r2SCAN+U+rVV10 predicts that Rb3Mn2Br7 [I4/mmm] has a magnetic moment of 0.0 μB per atom.
GW (G₀W₀@r2SCAN) gives AlF3·3H2O [Pc] a theoretical band gap of 11.4 eV.
DFT (PBE) predicts that Yb5As2Te [I4/mcm] has a volume of 27 Å³ per atom.
r2SCAN+rVV10 predicts that CsTcCl5 [Pmmn] has a largest atomic moment of 1.94 μB, a magnetisation of 0.00 T and a lead of parallel spins over the best other order of -14 meV per magnetic atom.
DFT (r2SCAN) gives NiS2 [Pnnm] a shear modulus of 65 GPa and a Young's modulus of 158 GPa.
r2SCAN+rVV10 gives rhombohedral CrCl3 a barrier to sliding of 0.96 meV/Å² and a barrier to sliding, at the harder gap if there are two of 0.96 meV/Å².
r2SCAN+U predicts that Fr2NaMnO4 [P21/m] has a volume of 20 Å³ per atom.
r2SCAN+U predicts that Sr2HgNi2O5 [P-3m1] has a formation energy of -1.5 eV per atom.
DFT (r2SCAN) gives Zr2ReCo3 [C2/m] a density of 10.13 g/cm³, a cohesive energy of 5.74 eV/atom and a states at Fermi level of 0.73 per eV per atom.
DFT (r2SCAN) predicts that KSrTiNbO6 [P4mm] has a volume of 13 Å³ per atom.
r2SCAN+U predicts that Li2CrCl4 [Cmce] has a density of 2.52 g/cm³.
hybrid DFT (HSE06) gives RaBa2WO6 [I4/m] a theoretical least direct gap of 4.23 eV.